{"formula": "GaCuP2Cl4", "sg": "Ccce", "xc": "r2SCAN+rVV10", "modulus of the gallium nuclear quadrupole coupling e²Qq/h [MHz]": 18.1, "highest nuclear quadrupole resonance frequency of gallium [MHz]": 10.3, "V_zz(P) [×10²¹ V/m²]": 3.29, "asymmetry parameter of the electric field gradient at P": 0.98}
{"formula": "ZrPd6Bi", "sg": "P4/mmm", "xc": "r²SCAN", "D(E_F) with spin-orbit interaction [per eV per atom]": 0.42}
{"formula": "Sn2NpTlCl8", "sg": "P-1", "xc": "r2SCAN+U", "modulus of the Np atomic spin moment with SO coupling [μ_B]": 3.57, "net spin moment with SOC [μB per formula unit]": 3.88}
{"formula": "C6H12N6O9Pb", "sg": "P-1", "xc": "r2SCAN+rVV10", "V_zz(Pb) [×10²¹ V/m²]": -17.2, "asymmetry parameter of the electric field gradient at Pb": 0.44}